Simulation summary

formula, space group, system, functional, remark, result
Al1 N1, -, atomically thin sheet, GGA-PBEsol, -, highest zone-centre vibration of the computed cell 911.9 cm⁻¹
As3 In6 P2 Sb1, "P31m, trigonal", -, AM05, doubtful: the gap is so narrow that the bands may be crossed or inverted, computed smallest direct gap 0.072 eV
As2 Ca1 Ga2(11-20), "R-3m, rhombohedral", 6.1-Å-thick slab, GGA-PBEsol, doubtful, work function 3.96 eV
InGaP2, Cm, "Hf substituting for In (site 1 of 2), 11.1% Hf", GGA-PBE, "doubtful: the moment doesn't fit the electron count, so bands are partly filled on this k-mesh", net spin moment of the cell 0.750 μB; largest spin moment on one atom 0.251 μB
Al1 As1 Bi1 Ga1, "I212121, orthorhombic", -, GGA-PBEsol, -, volume 27.0 Å³ per atom
Cu6 Ge1 Sn1, "Pmm2, orthorhombic", "neutral vacant tin site (Va_Sn), relative to the pure elements, supercell of 32 atoms", SevenNet-l3i5 (machine-learned potential), -, formation energy 1.42 eV
S4 Sn1 Ti1, "P2/m, monoclinic", "substitutional gallium impurity at the tin site (Ga_Sn), 1 in every 4 substituted", PBE+D3(BJ), -, substitution energy 0.23 eV
Ge1 Hf1 N2 O1, "Cm, monoclinic", -, GGA-PBEsol, doubtful, hole mass (harmonic mean over directions) 1.418 m_e
theta-TaN, P-6m2, "(11-20) surface, 8.8 Å film", GGA-PBEsol, -, surface energy 3.46 J/m²
InGa3TeSe3, P3m1, "neutral Ga-on-In antisite, under -0.75% of biaxial strain in the (0001) plane (on the ordered crystal's own axes), 32-atom cell", PBE+D3(BJ), -, mean outward shift of the defect site's first shell of neighbours -0.144 Å; largest shift of a host atom 0.174 Å
Ga2 H2 Sr1(11-20), "P-3m1, trigonal", 8.9-Å-thick slab, WC, doubtful: it includes the strain energy of another functional's geometry, surface energy 1.11 J/m²
Lu1 Nb1 O4, "P21, monoclinic", -, MACE-MPA-0 (machine-learned potential), -, formation energy -3.24 eV per atom